Q: What does RPBE give for W3MnB4(001) surface in Pmm2?
A: The Ead of H using RPBE is -0.306 eV, the adsorption energy of CO calculated with the RPBE functional is -1.50 eV and the relative adsorption energy Ead(H) − Ead(CO) at the RPBE level is 1.19 eV.

Task: estimate the DFT (r2SCAN) result for SrAu11Ge in C2/m.
Answer: crystal density 15.37 g/cm3, decomposition energy ΔEd (compound minus competing phases) 36 meV/atom, E_coh per atom 3.49 eV/atom and N(EF) 0.28 per eV per atom